Q: What does r2SCAN+rVV10 give for orthorhombic Cl2Cs4PdTe2 in Cmmm, No. 65?
A: The G is 9 GPa and the E-modulus is 23 GPa.

Q: What does r²SCAN give for trigonal Hf2N2Te in P-3m1, No. 164?
A: The G is 78 GPa and the E-modulus is 200 GPa.